RPA@r2SCAN predicts that HfInN2 in P4/mmm has an energy relative to the composition-weighted average of HfN and InN in their Fm-3m forms of 196.7 meV atom⁻¹.